DFT results

Sc₄As₃ (space group I4̄3d, #220) | r2SCAN | largest atomic moment 0.38 μB | magnetisation 0.22 T | size of the spin polarisation at Fermi level 28 % | lead of parallel spins over the best other order 10 meV per magnetic atom
ScSbO₄ (space group Pnc2, #30) | r2SCAN | lattice thermal conductivity in its best direction at 300 K by the Boltzmann equation in r2SCAN 19.00 W/(m K) | ratio of the lattice thermal conductivity to the linear expansion at 300 K in r2SCAN 4.24 MW/m
AlTa₄HfGe₂ (space group I4/mcm, #140) | r2SCAN | net magnetic moment 0.00 μB per atom
MoTcSi (space group P-62m) | r2SCAN | formation energy -0.32 eV per atom
Bi2Hg4TaF12 (space group P1) | r2SCAN+rVV10 | volume 17.8 Å³ per atom
TaScN₂ (space group P6₃/mmc, #194) | r2SCAN | shear modulus 211 GPa | Young's modulus 511 GPa
LaCu₂CmO₄ (space group R3̄m, #166) | r2SCAN+U | theoretical least direct gap 2.82 eV | theoretical band gap with spin-orbit coupling 2.46 eV
AlCdSrNaS₄ (space group Pc, #7) | r2SCAN | largest coupling of a longitudinal thickness vibration 15.1 % | largest longitudinal piezoelectric strain coefficient 31.1 pC/N | largest longitudinal piezoelectric stress coefficient 0.97 C/m² | largest transverse coefficient e31,f of a clamped film 1.23 C/m² | largest longitudinal piezoelectric voltage coefficient 221.4 mV m/N | largest harvesting figure e31,f²/ε 12.5 GPa